Compound	Symmetry	Case	Method	Remark	Result
a-InGaZnO₄ at a low density of 5.24 g/cm³	-	O atom (bonded to 1 Ga and 2 Zn; 3.06 Å from the defect) at an O vacancy (charge +2; the missing O was bonded to 1 Ga and 3 Zn; nearest metals Zn at 1.8 Å, Ga at 2.0 Å, Zn at 2.8 Å, Zn at 2.8 Å and In at 3.5 Å)	HSE06 on r2SCAN geometries	such values missed their lab check; a learned potential made the glass; includes a lasting rearrangement of the glass	quadrupole coupling C_Q of ¹⁷O 4.92 MHz
H-terminated Si(110) (one H per surface Si atom)	-	etch step (*Si)(*SiH)2SiF + HF(g) → (*SiH)2SiF2 + *SiH (HF breaking the Si-Si back bond), 1.25 nm² cell	r2SCAN+rVV10	not checked against measurements	adsorption energy before reaction (negative if bound) -0.30 eV; reaction energy (from the separated reactants to the product) -1.01 eV
AlH₃Br* → AlH₂Br* + H* on W(110)	-	-	r2SCAN+rVV10//rev-vdW-DF2	this method puts whole depositions too far uphill	reaction energy (each species adsorbed separately) -0.30 eV
In-Ga-O in the amorphous phase (In:Ga at. ratio 1:2)	-	Ga atom (bonded to 5 O and 1 H; to 5 O without the defect; 1.84 Å from the defect) at an O vacancy holding one H (charge -1; as H on metal; the missing O was bonded to 2 In and 2 Ga; nearest metals Ga at 1.9 Å, Ga at 2.4 Å, In at 2.5 Å, In at 2.6 Å and In at 2.7 Å)	HSE06 on r2SCAN geometries	such values missed their lab check; a learned potential made the glass; metals trap two of the electrons, and in HSE06 such forms are almost never as stable as charge +1	quadrupole coupling C_Q of ⁷¹Ga -14.6 MHz
a-HfO₂ slab with 6.7 surface OH per nm²	-	reaction C5H13O2Si* + H2 → C5H14O2Si + H* at a full inhibitor layer of trimethoxy(propyl)silane (bound by Si(nPr)(OMe)3 + H* → SiC5H13O2* + CH4O; 2.5 per nm²), 1.19 nm² cell, gas at 10 Pa	transition-state theory on r2SCAN+rVV10	this method missed its lab check on layers' densities and losses; a higher saddle may lie on the way; one patch of a glass that a learned potential made; the loss may only thin the layer; the reference surface relaxed to a lower form	log10 of the net rate per site in s⁻¹, ignoring competing reactions (150 °C) -21.3; log10 of the net rate per site in s⁻¹, ignoring competing reactions (250 °C) -16.9; log10 of the net rate per site in s⁻¹, ignoring competing reactions (350 °C) -13.9; log10 of the net rate per site in s⁻¹, ignoring competing reactions (450 °C) -11.8
amorphous SiO2 with 4.1 OH per nm²	-	reaction O-H* + RuO4 → O-RuO3(OH)* at a full inhibitor layer of butylphosphonic acid (bound by BuPO3H2 + OH* → PC4H10O3* + H2O; 3.4 per nm²), less one molecule per cell,, 1.45 nm² cell	HSE06-D3(BJ)//r2SCAN+rVV10	not checked against measurements; an unconfirmed saddle; one patch of a glass that a learned potential made; the slab has a lower form	transition-state energy (relative to the separated reactants) 0.92 eV; activation barrier (from the adsorbed state) 1.61 eV; shift of the transition-state energy by the inhibitor (inhibited less uninhibited surface, each at its best site) 0.11 eV
fcc Rh(111) / one sheet of graphene / fcc Rh(111) junction	-	listed from the bottom up, matched at 13:16:13 surface cells, strained by up to 0.8%, each crystal's close-packed rows turned from the last one's by 14° then 14°, the two leads aligned, taking the sheet's zigzag rows	r2SCAN+rVV10	an idealized interface; a layer is distorted or partly rebuilt	net Bader charge per area of the lower Rh 0.9 e/nm²; net Bader charge per area of the graphene -1.9 e/nm²; net Bader charge per area of the upper Rh 0.9 e/nm²
gas-phase ion-pair formation e⁻ + Mo(NtBu)2 → Mo(NtBu)⁻ + NtBu⁺ (rearranged) + e⁻	-	-	r2SCAN-D4//ωB97X-D3(BJ)	not checked against measurements; a ground state's spin is unsure	thermochemical threshold energy at 0 K 9.94 eV
H transfer from adsorbed HCHO to the Mo/Si-terminated tetragonal MoSi₂(110) surface to give HCO* and H*	-	-	rev-vdW-DF2	not checked against measurements	reaction energy (each species adsorbed separately) 0.02 eV
homogeneous gas reaction MoO₂Br₂ + BCl₃ → MoO(BCl₂O)Br₂Cl (addition route)	-	-	transition-state theory with Eckart tunneling on ωB97M-V//ωB97X-D3(BJ)	not checked against measurements; may be far slower at low pressure	log10 of the rate constant in cm³ molecule⁻¹ s⁻¹ (100 °C, high-pressure limit) -17.2; log10 of the rate constant in cm³ molecule⁻¹ s⁻¹ (200 °C, high-pressure limit) -16.8; log10 of the rate constant in cm³ molecule⁻¹ s⁻¹ (300 °C, high-pressure limit) -16.6; log10 of the rate constant in cm³ molecule⁻¹ s⁻¹ (400 °C, high-pressure limit) -16.4
wurtzite GaN doped with 4.17% Er on the cation sites	-	stress-free, one quasi-random Ga46Er2N48 cell	HSE06	not checked against measurements	lattice constant a 3.209 Å; lattice constant c 5.201 Å
magnesium-doped ZrO₂ in the polar Pca2_1 phase, Mg on 3.12% of cation sites with compensating V_O on 1.56% of O sites	-	(001) film at 0% biaxial strain, one quasi-random Zr31MgO63 cell, uniform polarization reversal with oxygen crossing the cation planes, through Pbcm	r2SCAN+rVV10	-	mean travel of the anions relative to the cations 0.706 Å; effective charge of an anion over its travel -1.99 e
dissociative electron ionisation of an isolated SnHI molecule into SnH⁺, atomic iodine and 2 outgoing electrons	-	-	B2GP-PLYP-D3(BJ)//ωB97X-D3(BJ)	not checked against measurements	thermochemical threshold energy at 0 K 10.02 eV
scission of chemisorbed RuH(PF₃)₄ into adsorbed RuH(PF₃)₃ and adsorbed PF₃ on CsCl-type RuSi(110) with Ru/Si termination	-	-	RPBE//rev-vdW-DF2	this method puts whole depositions too far uphill	reaction energy (each species adsorbed separately) -2.27 eV
hydroxylated β-Ga₂O₃(010) (5.8 terminal OH/nm², 5.8 bridging OH/nm²)	-	N atom (in C6H18HfN3; bonded to 2 C and Hf, and to Ga of the surface) of the adsorbed product of the step O-H* + Hf(NMe2)4 → O-Hf(NMe2)3* + HNMe2, coverage 0.73 per nm²	PBEsol ΔSCF on r2SCAN+rVV10 geometries	not checked against measurements; the product may have lower forms	core-level N 1s binding-energy shift (relative to N bonded to 2 C and Hf in gaseous Hf(NMe2)4) -0.30 eV
LuSi	Cmcm	Si vacancy	r2SCAN + dilute-defect thermodynamics with r2SCAN vibrations	this method missed its lab check on diffusion in compounds	log10 of the equilibrium concentration per lattice site at 400 °C (stoichiometric crystal) -15.1; log10 of the equilibrium concentration per lattice site at 400 °C (0.2 at.% excess Lu) -2.4; log10 of the equilibrium concentration per lattice site at 400 °C (0.2 at.% excess Si) -23.7
bare Ta(110)	-	ordered monolayer of the thiol C4H10S (R-SH → RS* + ½ H2, R = butyl), 3.72 molecules per nm², 2 per cell	rev-vdW-DF2	-	number of gauche bonds in the tails 0 per cell; mean number of bonds to the surface 4 per molecule; mean bond length from the molecule's S to the surface's Ta 2.58 Å
gaseous TaEt⁺	-	quartet, rearranged, cation of: ethyltantalum	B2GP-PLYP-D3(BJ)//ωB97X-D3(BJ)	the doublet is spin-contaminated, so the true gap may differ much	electronic energy of the doublet relative to the quartet 0.28 eV
a-Si₂N₂O with NH₂, OH and NH surface densities of 1.7, 3.4 and 3.4 nm⁻²	-	band of the N-H stretch of hydrogen-bonded NH bonded to two Si (the lower in wavenumber of 2 such; one mode per cell), 1.2 nm² cell	PBEsol	not checked against measurements; one small patch, and a learned potential made the glass	infrared intensity (per cell, field normal to the surface) 11 km/mol
SiH₂Cl/CoSi(100) with mixed Co/Si termination	-	-	r2SCAN+rVV10//rev-vdW-DF2	the same calculation in rev-vdW-DF2 missed its lab check; the slab's lower magnetic state isn't used	formation energy (against SiH4(g), HCl(g) and H2(g)) -2.54 eV
SnS-type GeSe monolayer	-	at +1% biaxial strain, relaxed from a polar start	r2SCAN+rVV10	not checked against measurements	lattice constant along the armchair axis 4.662 Å; lattice constant along the zigzag axis 3.810 Å; thickness between its outer atomic planes 2.59 Å; polar displacement of the metals along the armchair axis 0.606 Å; in-plane 2D polarization 488 pC/m; effective charge of a metal atom over its polar displacement 4.5 e
coincidence interface of Cu(111) with Ti(0001)	-	matched at 4:3 surface cells, rotated by 30°, Ti strained by -0.6% and -0.6%	r2SCAN+rVV10	the same calculation in r2SCAN missed its lab check; an idealized interface	work of adhesion 3.89 J/m²
gaseous Y(NH2)3	-	name: triamidoyttrium	ωB97M-V without VV10//ωB97X-D3(BJ)	not checked against measurements	mean static electronic polarizability 10.6 Å³
wurtzite Al0.67Sc0.33N with Mg on 18.8% of the cation sites and compensating vacancies on 6.25% of the N sites	-	stress-free, one quasi-random Al23Sc16Mg9N45 cell	r2SCAN+rVV10	-	mean Bader charge of Al 2.48 e; mean Bader charge of Sc 1.88 e; mean Bader charge of Mg 1.68 e; mean Bader charge of N -2.27 e